Within MS2, cubic AuCuPdSn (space group F4̄3m) (at 5 gigapascals) is found to have a density of states N(E) averaged over approximately E_F ± 0.2 eV of 0.316 states/eV per atom and an average v_F of 10.64 10⁵ m/s.
monoclinic CO₈Si₂Sn (space group C2) was studied in PBEsol, where its conduction-band effective mass equals 0.68 m_0.
GaRu3C (space group Pm-3m) was studied in optB86b-vdW, where its Voigt-Reuss-Hill Poisson ratio ν_VRH equals 0.292, its longitudinal wave speed c_L in a polycrystal equals 6.592 km s⁻¹, its transverse elastic wave velocity in the polycrystal equals 3.572 km s⁻¹ and its Debye temperature derived from elastic moduli equals 506.7 K.
rhombohedral BiNaO₃ (space group R3c) (initial symmetry: Cc (No. 9)) was studied in PBEsol, where its formation enthalpy equals -1.15 eV/atom.
rhombohedral As₂Ga₅Sb₃ (space group R3m) (uniaxially strained by +3% along [0001], zero transverse strain) was studied in PET-OMAD-S (machine-learned potential), where its total energy per atom referenced to zero strain equals 7.547 meV/atom and its stress along the uniaxial loading direction (positive for tension) equals 2.990 GPa.
Within PBEsol, gamma-N₅P₃ (space group Imm2) (uniaxially strained by -3.6% along [001], zero transverse strain) (remark: without LO-TO splitting) is found to have a highest phonon wavenumber at q = 0 (without LO–TO splitting) of 1163 1/cm.
orthorhombic Ge₅Si₃ (space group Pmm2) (under uniaxial strain of -0.75% in the [100] direction) was studied in HSE06@PBE (remark: doubtful: the k-points may have missed a band edge, or a crossing of bands), where its calculated bandgap energy equals 1.04 eV.
monoclinic GeNi₂Pt₂Si₃ (space group Pm) was studied in PET-OMat-S (machine-learned potential) (remark: without LO-TO splitting), where its highest phonon wavenumber at q = 0 (without LO–TO splitting) equals 416 1/cm.
Within PBEsol, tetragonal BaNb₃O₉Sr₂ (space group P4/mmm) (remark: doubtful) is found to have a density of states N(E) averaged over approximately E_F ± 0.4 eV of 0.234 states/eV per atom.
Within PBEsol, rhombohedral C₅Ta₂Ti₂V (space group R3̄m) ((0001) biaxial strain, ε = +1.5%) is found to have a total energy per atom referenced to zero strain of 8.656 meV/atom and an average in-plane normal stress (+ tensile, − compressive) of 8.922 GPa.
TiNbMoSi6 (space group P2) was studied in PET-OMAD-S (machine-learned potential), where its wavenumber of the lowest-lying optical phonon at the Brillouin zone centre (negative if imaginary) equals 146.1 1/cm.
trigonal Pb₃Se₂Te (space group P3̄m1) ((0001) biaxial strain, ε = -1.5%) was studied in PW91, where its total energy per atom referenced to zero strain equals 3.060 meV/atom and its average in-plane normal stress (+ tensile, − compressive) equals -1.035 GPa.
orthorhombic AlGa₃Sb₄ (space group Amm2) was studied in PBE0@PBE, where its calculated bandgap energy equals 1.66 eV.
trigonal Ga₂Hg₂Se₃Te (space group P3m1) was studied in PBE+D3(BJ), where its V/N equals 25.4 A^3/atom.
tetragonal Pb₃SSeTe (space group I4mm) was studied in PBE, where its V/N equals 31.4 A^3/atom.
Within PBE, rhombohedral Au₃Ba₂O₈Sb₃ (space group R32) is found to have a V/N of 16.7 A^3/atom.
Within PBEsol, half-Heusler CoSbTi ((111) biaxial strain, ε = -1%) is found to have a static dielectric constant κ of 30.1.
rhombohedral MgS (space group R3m) was studied in r2SCAN+D3(BJ), where its calculated bandgap energy equals 4.22 eV.
cubic AlGa₃P₄ (space group P4̄3m) ((001) biaxial strain, ε = -3%) was studied in GFN1-xTB (tight binding), where its V/N equals 21.5 A^3/atom.
Within r2SCAN, Sn2Si2CGe3 (space group Cmm2) (remark: doubtful: it includes the strain energy of another functional's geometry) is found to have a formation enthalpy of 0.26 eV/atom.
1T-Se₂Ti (at 2 gigapascals) was studied in r2SCAN, where its density of states N(E) averaged over approximately E_F ± 0.2 eV equals 0.207 states/eV per atom, its average v_F equals 3.485 10⁵ m/s and its enthalpy difference with respect to the P42/nmc structure equals -392.1 meV/atom.
Within LDA, hexagonal B₅N₆Sb (space group P6̄m2) (remark: doubtful: it includes the strain energy of another functional's geometry) is found to have a formation enthalpy of 0.40 eV/atom.
Within PBE0@PBE, a sheet of PbS₂Se₂Sn₃ is found to have a calculated bandgap energy of 2.27 eV.
Within PBE, monoclinic Ag₃In₂Sn₂ (space group C2/m) is found to have a formation enthalpy of 0.03 eV/atom.